DFT results

Compound & Case & Functional & Remark & ΔBE(Zn 2p) relative to the Zn mean in the defect-free film [eV] \\
\hline
a-InZnO (In:Zn = 1:3) & Zn atom (neighbours O at 1.95, 1.98 and 2.02 Å; H at 1.76 Å; nearest metal Zn at 2.90 Å; 1.76 Å from the defect) at an O vacancy holding two H (charge +2; as one H on metal and a hydroxyl; the missing O was bonded to 4 Zn; nearest metals Zn at 1.9 Å, Zn at 1.9 Å, Zn at 2.1 Å, Zn at 3.2 Å and Zn at 3.4 Å) & LAK ΔSCF on r2SCAN geometries & not checked against measurements; a learned potential made the glass; without the cell's charged background, about 0.2 eV higher per unit of positive charge & 0.71 \\
a-GaZnO (Ga:Zn = 1:5) & Zn atom (neighbours O at 1.92, 1.94, 1.96 and 2.05 Å; nearest metal Ga at 2.73 Å), undefected host, quenched structure no. 6 & LAK ΔSCF on r2SCAN geometries & not checked against measurements; a learned potential made the glass & 0.15 \\